First-principles data

Crystal & Space group & System & observed & Method & Remark & CBM depth below vacuum [eV] \\
\hline
zinc-blende aluminium arsenide & - & (110) surface plane, 4.1 Å thick film & AlAs (F-43m): electron affinity 3.56 eV & HSEsol & - & 3.53 \\
CdZn4SSe4 & Imm2, orthorhombic & (100) surface plane, 8.2 Å thick film & - & PBE+D3 & - & 3.85 \\
BaLa2Cl8 & C2/m, monoclinic & (100) surface plane, 8.4 Å thick film & - & PBEsol & - & 3.40 \\
InAl4P5 & R3m, rhombohedral & (11-20) surface plane, 7.8 Å thick film & - & HSE03 & - & 4.13 \\
CdHgTe2 & P3m1, trigonal & (11-20) surface plane, 6.9 Å thick film & - & rSCAN & - & 3.88 \\
In4TeSeS2 & Cm, monoclinic & nanosheet, 2 ML & - & HSE06@PBE & doubtful & 4.11 \\
lonsdaleite (carbon) & P6_3/mmc, hexagonal & (10-11) surface plane, d_slab = 8.7 Å, hydrogen termination & - & HSE06@PBE & - & 0.70 \\
MgCdZnO3 & P3m1 & (11-20) surface, 5.0 Å film & - & PBEsol & - & 4.10 \\